DFT results

We ran r²SCAN on a neutral niobium vacancy (VNb) (site 2 of 2) in LaNb2O8Y (space group C2, no. 5) (24 atoms/cell) and found that its net spin magnetization integrated over the cell is 1 μ_B and its maximum spin magnetic moment on a single atom is 0.304 μ_B.
We ran PBE on the (010) surface plane of CoPdSi2 (space group P2_1/m, no. 11) (4.9 Å thick film) and found that its workfunction is 4.72 eV.